Simulation summary

1. Cr2 O4 Zn1 [Fd-3m]: r²SCAN+U thermal-conductivity-weighted median phonon mean free path Λ50 at 300 K (Boltzmann transport, r2SCAN with Hubbard U) 249.6 nm, four-phonon scattering fraction for heat-carrying modes at 300 K from the Boltzmann transport equation with r2SCAN+U 4.4 %, relative increase in r²SCAN+U κph at T = 300 K with isotope scattering switched off 3.16 %
2. Fe3 Ho2 Mg1 [R-3m]: DFT-r2SCAN (remark: 4f moments left out) magnetic moment 0.00 μB/atom